Within GGA-PBEsol, the (110) InSn₂Te₄ surface (I4̄2d, #122) (7.4 Å film) is found to have a work function of 4.79 eV.
the (110) Pd₈Zn₂Sb surface (C2/m, #12) (11.6 Å film) was studied in HSE06 hybrid DFT, where its work function equals 4.53 eV.
A thin (110)-oriented layer of Pd₃Te (about 14 Å thick) was studied in r2SCAN meta-GGA, where its work function equals 4.56 eV.
the (100) CeRh₂B₂C surface (I4/mmm, #139) (5.7 Å film) was studied in GGA-PBEsol, where its work function equals 4.13 eV.
Within HSE06 hybrid DFT, the (100) Ti₅IrGa₂ surface (I4/mmm, #139) (11.3 Å film) is found to have a work function of 4.59 eV.
Within HISS, the (100) Y₃Pd₂ surface (P4/mbm, #127) (3.8 Å film) is found to have a work function of 3.10 eV.
Within r2SCAN meta-GGA, the (11-20) surface of TiVMo2N4 (P3m1) (5.6 Å film) is found to have a work function of 3.80 eV.
Within DFT-LDA, the (100) surface of Pt2NiCu3 (C2/m) (15.6 Å film) is found to have a work function of 5.25 eV.
Within GGA-PBEsol, a thin (110)-oriented layer of Sc₂ZrZn (about 9 Å thick (on the ordered crystal's own axes), with Y for the outermost Sc) is found to have a work function of 3.47 eV.
The (110) surface of Pt2ZnSi2 (C2/m) (4.1 Å film) was studied in N12, where its work function equals 4.42 eV.
the (001) TaIrSi surface (Pnma, #62) (7.3 Å film) was studied in HSE06 hybrid DFT, where its work function equals 4.72 eV.
Within GAM, the (010) VTaO₄ surface (P2₁/c, #14) (9.4 Å film) is found to have a work function of 5.30 eV.
the (101) Mg₂Pt surface (I4/mcm, #140) (14.7 Å film) was studied in r2SCAN meta-GGA, where its work function equals 3.85 eV.
Within HSE06 hybrid DFT, the (010) surface of RuRh2Co2Al5 (Cm) (6.2 Å film) is found to have a work function of 4.69 eV.
the (110) MnFeGa surface (I4mm, #107) (7.3 Å film) was studied in GGA-PBEsol (remark: doubtful), where its work function equals 4.56 eV.
the (101) Mn₄FeNi₅ surface (P4/mmm, #123) (10.7 Å film) was studied in r2SCAN meta-GGA, where its work function equals 3.88 eV.
Within r2SCAN meta-GGA, the (010) La₄AuBr₅ surface (C2/m, #12) (6.1 Å film) is found to have a work function of 2.74 eV.
Within rVV10, a two-dimensional structure of TaTe₃ (P2₁/m, #11) (2 layers) is found to have a work function of 4.59 eV.
Within GGA-PBEsol, the (100) AgIn₈ surface (I4/mmm, #139) (4.9 Å film) is found to have a work function of 4.24 eV.
the (112̄0) Ag₃Cu surface (R3̄m, #166) (7.0 Å film) was studied in r2SCAN+D3(BJ)-ATM, where its work function equals 4.15 eV.
Within BLYP, the (101̄0) Mg₃RhAg₂ surface (P3̄m1, #164) (11.8 Å film) is found to have a work function of 3.44 eV.
Within HSE06 hybrid DFT, the (101) surface of Ru4FeIr4 (I4/mmm) (10.2 Å film) (remark: doubtful) is found to have a work function of 4.88 eV.
the (100) SrYSe₂F surface (P4/nmm, #129) (10.1 Å film) was studied in GGA-PBEsol, where its work function equals 4.35 eV.
Within r2SCAN+rVV10, a two-dimensional structure of CoTe (P4/nmm, #129) (2 layers) is found to have a work function of 4.24 eV.